DFT results

Within CCSD(T) with measured sublimation enthalpies, the reaction Ir(CH2CHCH2)3(g) + 21/2 O2(g) → Ir(s) + 9 CO2(g) + 9/2 H2(g) + 3 H2O(g) is found to have a change in enthalpy on reaction, ΔH, at 298 K of -46.86 eV.

the reaction Ru(tmm)(CO)3(g) + 1/4 chd(g) → Ru(s) + 2/3 C6H6(g) + CH3CCH(g) + 3/2 CO2(g) (chd: 1,3-cyclohexadiene, tmm: trimethylenemethane) was studied in ωB97M-V with measured sublimation enthalpies (remark: this method missed its lab check), where its change in enthalpy on reaction, ΔH, at 298 K equals -0.37 eV.